compound  system  theory  result
Nb_2 cluster supported on a WSe$_{2}$ monolayer  lowest heaped or upright form  r2SCAN+rVV10  shortest Nb-Nb distance within the cluster 2.03 Å; shortest distance to a surface Se atom 2.71 Å; net Bader charge on the cluster 0.47 e; net Hirshfeld spin moment on the cluster 2.0 μB; adhesion energy against the free cluster frozen in this shape (positive if bound) 1.34 eV
a 5-atom Nb cluster on monolayer MoS2  lowest heaped or upright form  r2SCAN+rVV10  shortest Nb-Nb distance within the cluster 2.27 Å; shortest distance to a surface S atom 2.29 Å; net Bader charge on the cluster 2.57 e; net Hirshfeld spin moment on the cluster 0.6 μB; adhesion energy against the free cluster frozen in this shape (positive if bound) 6.35 eV